DFT results

BiAu$_{2}$Ba$_{2}$Sb in #187
functional: r2SCAN+rVV10
mean Bader charge (Ba): 1.35 e
mean Bader charge (Au): -0.81 e
mean Bader charge (Bi): -0.50 e
mean Bader charge (Sb): -0.58 e

In$_{2}$Cu$_{9}$Sc in #166
functional: r²SCAN
mean Bader charge (Sc): 1.65 e
mean Bader charge (Cu): -0.26 e
mean Bader charge (In): 0.33 e